Compound & Symmetry & Functional & Result \\
\hline
MnNi5Al4 & P4/mmm, tetragonal & r²SCAN & free-carrier plasma frequency 5.86 eV; √⟨v_F²⟩ 5.85 ×10⁵ m/s; product of resistivity and mean free path 8.95 ×10⁻¹⁶ Ω m²; smallest intraband plasma frequency 5.50 eV; ħω_p (max) 6.03 eV; figure of merit ρλ along the optimal transport axis 8.44 ×10⁻¹⁶ Ω m² \\
Ba3SrAu4 & Im-3m, cubic & r²SCAN & free-carrier plasma frequency 5.13 eV; √⟨v_F²⟩ 6.39 ×10⁵ m/s; product of resistivity and mean free path 12.4 ×10⁻¹⁶ Ω m² \\
NiPdTe3 & Cmc21, orthorhombic & r²SCAN & free-carrier plasma frequency 3.33 eV; √⟨v_F²⟩ 4.35 ×10⁵ m/s; product of resistivity and mean free path 20.7 ×10⁻¹⁶ Ω m²; smallest intraband plasma frequency 2.69 eV; ħω_p (max) 3.88 eV; figure of merit ρλ along the optimal transport axis 15.8 ×10⁻¹⁶ Ω m² \\
SrLa8Co2 & C2/m, monoclinic & r²SCAN & free-carrier plasma frequency 1.95 eV; √⟨v_F²⟩ 2.31 ×10⁵ m/s; product of resistivity and mean free path 32.2 ×10⁻¹⁶ Ω m²; smallest intraband plasma frequency 1.75 eV; ħω_p (max) 2.24 eV; figure of merit ρλ along the optimal transport axis 26.1 ×10⁻¹⁶ Ω m² \\
Mo5B3 & I4/mcm, tetragonal & r²SCAN & free-carrier plasma frequency 5.58 eV; √⟨v_F²⟩ 5.40 ×10⁵ m/s; product of resistivity and mean free path 8.98 ×10⁻¹⁶ Ω m²; smallest intraband plasma frequency 5.37 eV; ħω_p (max) 5.96 eV; figure of merit ρλ along the optimal transport axis 8.20 ×10⁻¹⁶ Ω m² \\
NbRuTe2 & P21/c, monoclinic & r2SCAN+rVV10 & free-carrier plasma frequency 1.75 eV; √⟨v_F²⟩ 1.85 ×10⁵ m/s; product of resistivity and mean free path 32.3 ×10⁻¹⁶ Ω m²; smallest intraband plasma frequency 1.27 eV; ħω_p (max) 2.02 eV; figure of merit ρλ along the optimal transport axis 25.7 ×10⁻¹⁶ Ω m² \\
Pd5Pt4Al4 & I4/m, tetragonal & r²SCAN & free-carrier plasma frequency 4.54 eV; √⟨v_F²⟩ 5.64 ×10⁵ m/s; product of resistivity and mean free path 15.1 ×10⁻¹⁶ Ω m²; smallest intraband plasma frequency 4.40 eV; ħω_p (max) 4.61 eV; figure of merit ρλ along the optimal transport axis 14.2 ×10⁻¹⁶ Ω m² \\
Ni2Co3O8 & P-1, triclinic & r2SCAN+U & free-carrier plasma frequency 0.43 eV; √⟨v_F²⟩ 1.22 ×10⁵ m/s; product of resistivity and mean free path 362 ×10⁻¹⁶ Ω m²; smallest intraband plasma frequency 0.10 eV; ħω_p (max) 0.59 eV; figure of merit ρλ along the optimal transport axis 208 ×10⁻¹⁶ Ω m² \\
La3Fe2Sn4 & C2/m, monoclinic & r²SCAN & free-carrier plasma frequency 1.65 eV; √⟨v_F²⟩ 2.29 ×10⁵ m/s; product of resistivity and mean free path 44.7 ×10⁻¹⁶ Ω m²; smallest intraband plasma frequency 1.51 eV; ħω_p (max) 1.89 eV; figure of merit ρλ along the optimal transport axis 36.5 ×10⁻¹⁶ Ω m² \\
YPdZn4 & Cmcm, orthorhombic & r²SCAN & free-carrier plasma frequency 4.94 eV; √⟨v_F²⟩ 5.89 ×10⁵ m/s; product of resistivity and mean free path 12.6 ×10⁻¹⁶ Ω m²; smallest intraband plasma frequency 4.21 eV; ħω_p (max) 5.95 eV; figure of merit ρλ along the optimal transport axis 8.86 ×10⁻¹⁶ Ω m² \\
MgIr2Al & P4/mmm, tetragonal & r²SCAN & free-carrier plasma frequency 7.19 eV; √⟨v_F²⟩ 10.5 ×10⁵ m/s; product of resistivity and mean free path 10.3 ×10⁻¹⁶ Ω m²; smallest intraband plasma frequency 7.15 eV; ħω_p (max) 7.26 eV; figure of merit ρλ along the optimal transport axis 10.2 ×10⁻¹⁶ Ω m² \\
La4Mg3Zn & P4/mmm, tetragonal & r²SCAN & free-carrier plasma frequency 2.75 eV; √⟨v_F²⟩ 2.87 ×10⁵ m/s; product of resistivity and mean free path 21.7 ×10⁻¹⁶ Ω m²; smallest intraband plasma frequency 2.35 eV; ħω_p (max) 2.92 eV; figure of merit ρλ along the optimal transport axis 20.3 ×10⁻¹⁶ Ω m² \\
Sc3Mn2Co7 & R-3m, rhombohedral & r²SCAN & free-carrier plasma frequency 3.35 eV; √⟨v_F²⟩ 2.69 ×10⁵ m/s; product of resistivity and mean free path 14.5 ×10⁻¹⁶ Ω m²; smallest intraband plasma frequency 2.77 eV; ħω_p (max) 3.60 eV; figure of merit ρλ along the optimal transport axis 12.6 ×10⁻¹⁶ Ω m² \\
Pd4S & P-421c, tetragonal & r²SCAN & free-carrier plasma frequency 2.63 eV; √⟨v_F²⟩ 2.87 ×10⁵ m/s; product of resistivity and mean free path 21.5 ×10⁻¹⁶ Ω m²; smallest intraband plasma frequency 2.07 eV; ħω_p (max) 2.87 eV; figure of merit ρλ along the optimal transport axis 18.2 ×10⁻¹⁶ Ω m² \\
ScAg2Sn & Pmmn, orthorhombic & r²SCAN & free-carrier plasma frequency 3.53 eV; √⟨v_F²⟩ 5.00 ×10⁵ m/s; product of resistivity and mean free path 21.1 ×10⁻¹⁶ Ω m²; smallest intraband plasma frequency 2.80 eV; ħω_p (max) 4.63 eV; figure of merit ρλ along the optimal transport axis 13.6 ×10⁻¹⁶ Ω m² \\
Nb4RuPt3 & Pmmm, orthorhombic & r²SCAN & free-carrier plasma frequency 6.35 eV; √⟨v_F²⟩ 5.85 ×10⁵ m/s; product of resistivity and mean free path 7.62 ×10⁻¹⁶ Ω m²; smallest intraband plasma frequency 5.70 eV; ħω_p (max) 6.72 eV; figure of merit ρλ along the optimal transport axis 6.96 ×10⁻¹⁶ Ω m² \\
Zr2Rh5AlB2 & P4/mbm & r²SCAN & free-carrier plasma frequency 3.99 eV; √⟨v_F²⟩ 4.74 ×10⁵ m/s; product of resistivity and mean free path 15.4 ×10⁻¹⁶ Ω m²; smallest intraband plasma frequency 1.88 eV; ħω_p (max) 6.38 eV; figure of merit ρλ along the optimal transport axis 6.43 ×10⁻¹⁶ Ω m² \\
SrMgCuGa2 & Imm2, orthorhombic & r²SCAN & free-carrier plasma frequency 5.10 eV; √⟨v_F²⟩ 6.78 ×10⁵ m/s; product of resistivity and mean free path 13.7 ×10⁻¹⁶ Ω m²; smallest intraband plasma frequency 4.57 eV; ħω_p (max) 5.62 eV; figure of merit ρλ along the optimal transport axis 12.7 ×10⁻¹⁶ Ω m² \\
Mg3Ni2Ag & P4/mmm, tetragonal & r²SCAN & free-carrier plasma frequency 5.85 eV; √⟨v_F²⟩ 7.89 ×10⁵ m/s; product of resistivity and mean free path 12.1 ×10⁻¹⁶ Ω m²; smallest intraband plasma frequency 5.64 eV; ħω_p (max) 6.23 eV; figure of merit ρλ along the optimal transport axis 11.7 ×10⁻¹⁶ Ω m² \\
Mn3Fe & Pmmm & r²SCAN & free-carrier plasma frequency 4.26 eV; √⟨v_F²⟩ 3.76 ×10⁵ m/s; product of resistivity and mean free path 10.9 ×10⁻¹⁶ Ω m²; smallest intraband plasma frequency 2.75 eV; ħω_p (max) 5.02 eV; figure of merit ρλ along the optimal transport axis 7.53 ×10⁻¹⁶ Ω m² \\
InHf4N2S & P-6m2 & r²SCAN & free-carrier plasma frequency 4.15 eV; √⟨v_F²⟩ 5.81 ×10⁵ m/s; product of resistivity and mean free path 17.4 ×10⁻¹⁶ Ω m²; smallest intraband plasma frequency 2.67 eV; ħω_p (max) 4.72 eV; figure of merit ρλ along the optimal transport axis 13.7 ×10⁻¹⁶ Ω m² \\
Ca2Ir5Ga4 & Fmmm, orthorhombic & r²SCAN & free-carrier plasma frequency 3.19 eV; √⟨v_F²⟩ 3.32 ×10⁵ m/s; product of resistivity and mean free path 19.2 ×10⁻¹⁶ Ω m²; smallest intraband plasma frequency 1.86 eV; ħω_p (max) 4.56 eV; figure of merit ρλ along the optimal transport axis 10.9 ×10⁻¹⁶ Ω m² \\
TlRhUS3 & Cmcm, orthorhombic & r²SCAN & free-carrier plasma frequency 1.83 eV; √⟨v_F²⟩ 2.56 ×10⁵ m/s; product of resistivity and mean free path 43.7 ×10⁻¹⁶ Ω m²; smallest intraband plasma frequency 0.70 eV; ħω_p (max) 2.99 eV; figure of merit ρλ along the optimal transport axis 17.3 ×10⁻¹⁶ Ω m² \\
Heusler Ni2HfAl & Fm-3m, cubic & r²SCAN & free-carrier plasma frequency 4.79 eV; √⟨v_F²⟩ 4.25 ×10⁵ m/s; product of resistivity and mean free path 9.41 ×10⁻¹⁶ Ω m² \\